Simulation summary

- Ga3PO7 (R3m): PBE+D3(BJ) computed widest gap in the density of states around EF 3.009 eV, computed electronic gap between occupied and empty levels 3.009 eV
- Pt₂Si₃(0001) slab (P6₃/mmc, no. 194), film 12.1 angstroms in thickness: optB88-vdW (remark: doubtful: it includes the strain energy of another functional's geometry) surface energy 1.21 J m⁻²
- In₃GaSe₄ (Cm, no. 8), 2D sheet, 1L nanosheet: HSE06@PBE (remark: doubtful) conduction band minimum below the vacuum level 4.02 eV
- ScInO₃ (R3̄, no. 148), V(Sc) (q = 0) center, cell size N_atoms = 40: revTPSS total magnetic moment per cell 3 μB, maximum local spin moment 0.519 μB
- MoReS₂Te₂ (Imm2, no. 44), Bi(Re) center, 1-in-4 replacement: r2SCAN a-axis length 7.600 Å, b 7.325 Å, unit-cell edge length c 10.42 Å, average bond length at the dopant site (3 nearest neighbors) 2.819 Å, relative change in volume per atom 8.485 %
- WMoSe₂Te₂ (P3m1, no. 156), Bi(W) center, +2.25% biaxial strain in the (0001) plane, 1/4 doping: r2SCAN+rVV10 (remark: doubtful: it includes the strain energy of another functional's geometry) substitutional energy 3.89 eV
- Ga₂TeSe (P3m1, no. 156), 2D sheet, 1L nanosheet: revPBE+D3(BJ) (remark: doubtful) conduction band minimum below the vacuum level 3.74 eV
- Sn3Si5 (R3m), As substituting for Si (site 4 of 5), under +1.6% of biaxial strain in the (0001) plane, 1 in 20: PET-OMat-S (machine-learned potential) substitutional energy 0.16 eV